- AlS (R-3m, #166): r2SCAN+D3(BJ) (remark: doubtful: two programs disagree under rev-vdW-DF2) κ_ph ∥ c at 300 K 2.848 W/(m·K)